Computed values

Task: estimate the PBEsol ΔSCF on r2SCAN+rVV10 geometries result for a Ge atom (in Cl3GeH2HfO3; bonded to 3 O, and to O of the surface) of the adsorbed product of the step Ge-O-H* + HfCl4 → Ge-O-HfCl3* + HCl (earlier: GeCl4 binds at O-H and loses Cl as HCl, then H2O replaces the grafted group's Cl with OH, releasing HCl (three times)) on low-cristobalite SiO2 (101) facet terminated by single silanols at 4.9/nm² (areal coverage of 0.61 per square nanometer) (remark: its lab check passed, but had no case like this; a 3p hole stands in for the 3d one; the product may have lower forms).
Answer: Ge 3d5/2 core-level binding energy (CLBE, from the surface's pre-adsorption vacuum level, aligned to one measured peak) 37.68 eV

Task: estimate the HSE06 on r2SCAN geometries result for an O atom (bonded to 1 In, 2 Ga and 1 Zn; 2.66 Å from the defect) at an O vacancy (charge 0; the missing O was bonded to 1 In, 1 Ga and 1 Zn; nearest metals In at 1.7 Å, Zn at 2.0 Å, Ga at 2.1 Å, Zn at 2.8 Å and Ga at 3.1 Å) in a-InGaZnO4 cooled at a rate of 3 × 10¹² K/s (remark: such values missed their lab check; a learned potential made the glass; it may ionize in a larger cell).
Answer: nuclear quadrupole coupling constant C_Q of ¹⁷O -4.57 MHz